DFT results

Crystal	Case	Functional	Remark	Intrinsic coercive field from the maximum slope of the switching path, forward [MV/cm]	Intrinsic Ec from the steepest slope of the path (backward) [MV/cm]
polar o-ZrO2 co-doped on the cation sublattice with Ba (3.12%) and W (3.12%)	unstressed, a single quasi-random Zr30BaWO64 supercell, uniform P reversal in which polar and spacer layers trade places	r²SCAN+rVV10	this method missed its lab check; real films switch at far lower fields	7.0	7.4